Calculated properties

When a freestanding NW (wire axis ∥ [100], D = 0.58 nm) of HfSi$_2$ [Cmcm, No. 63] (6 atoms per unit cell, composition Hf$_2$Si$_4$, T = 300 K, transport along the wire axis) is calculated with r2SCAN meta-GGA (remark: not checked against measurements; magnetic here, unlike the bulk, perhaps spuriously; another spin state competes), the ballistic conductance at E − E$_F$ = -0.2 eV is 3.42 G₀, the ballistic conductance at E − E$_F$ = -0.1 eV is 3.49 G₀, the ballistic conductance at E − E$_F$ = +0.1 eV is 2.85 G₀ and the ballistic conductance at E − E$_F$ = +0.2 eV is 1.78 G₀.

When a freestanding NW (wire axis ∥ [111], D = 0.59 nm) of Mo$_3$Si [Pm$\bar{3}$n, No. 223] (16 atoms per unit cell, composition Mo$_{12}$Si$_4$, T = 300 K, transport along the wire axis) is calculated with PBEsol + non-self-consistent spin-orbit coupling on rescaled r²SCAN geometries (remark: not checked against measurements; functionals differ widely on its moments), the ballistic conductance at E − E$_F$ = -0.2 eV is 0.759 G₀, the ballistic conductance at E − E$_F$ = -0.1 eV is 0.407 G₀, the ballistic conductance at E − E$_F$ = +0.1 eV is 0.578 G₀ and the ballistic conductance at E − E$_F$ = +0.2 eV is 0.458 G₀.

When a freestanding NW (wire axis ∥ [0001], D = 0.86 nm) of Al$_3$Cu$_2$ [P$\bar{3}$m1, No. 164] (20 atoms per unit cell, composition Al$_{12}$Cu$_8$, T = 300 K, transport along the wire axis) is calculated with PBEsol on rescaled r²SCAN geometries (remark: not checked against measurements; very sensitive to the Fermi level), the conductance in the ballistic limit is 2.91 G₀, the Sharvin conductance per unit cross section G$_{Sh}$/A is 0.388 ×10¹⁵ S/m², the ballistic conductance per unit area normalised by its bulk value is 0.678 and the relative conductivity σ/σ$_{bulk}$ (constant-τ approximation, same τ for both) is 0.411.

When a free-standing 1.25 nm diameter [0001] nanowire of Pt2Al3 [P-3m1] (40 atoms per repeat, as Al24Pt16, 300 K, current along the wire) is calculated with RPBE on rescaled r²SCAN geometries (remark: not checked against measurements), the conductance in the ballistic limit is 7.11 G₀, the Sharvin conductance per unit cross section G$_{Sh}$/A is 0.437 ×10¹⁵ S/m², the ballistic conductance per unit area normalised by its bulk value is 1.36 and the relative conductivity σ/σ$_{bulk}$ (constant-τ approximation, same τ for both) is 0.670.

We ran RPBE on rescaled r²SCAN geometries on a freestanding NW (wire axis ∥ [010], D = 1.33 nm) of IrSi [Pnma, No. 62] (32 atoms per unit cell, composition Ir$_{16}$Si$_{16}$, T = 300 K, transport along the wire axis) (remark: not checked against measurements) and found that its conductance in the ballistic limit is 11.2 G₀, its Sharvin conductance per unit cross section G$_{Sh}$/A is 0.611 ×10¹⁵ S/m², its ballistic conductance per unit area normalised by its bulk value is 0.905 and its relative conductivity σ/σ$_{bulk}$ (constant-τ approximation, same τ for both) is 0.588.

When a freestanding NW (wire axis ∥ [111], D = 0.83 nm) of Co [Fm$\bar{3}$m, No. 225] (31 atoms per unit cell, T = 300 K, transport along the wire axis) is calculated with RPBE on rescaled PBEsol geometries (remark: not checked against measurements; a lower magnetic state may have been missed), the conductance in the ballistic limit is 4.07 G₀, the Sharvin conductance per unit cross section G$_{Sh}$/A is 0.559 ×10¹⁵ S/m², the ballistic conductance per unit area normalised by its bulk value is 0.359, the relative conductivity σ/σ$_{bulk}$ (constant-τ approximation, same τ for both) is 0.285 and the majority-spin fraction of the ballistic conductance is 45 %.

When a freestanding NW (wire axis ∥ [111], D = 0.45 nm) of AlNb$_3$ [Pm$\bar{3}$n, No. 223] (8 atoms per unit cell, composition Al$_2$Nb$_6$, T = 300 K, transport along the wire axis) is calculated with PBEsol on rescaled r²SCAN geometries (remark: not checked against measurements; partly reconstructed from the ideal cut; functionals differ widely on its moments), the ballistic conductance at E − E$_F$ = -0.2 eV is 1.05 G₀, the ballistic conductance at E − E$_F$ = -0.1 eV is 1.09 G₀, the ballistic conductance at E − E$_F$ = +0.1 eV is 0.946 G₀ and the ballistic conductance at E − E$_F$ = +0.2 eV is 0.426 G₀.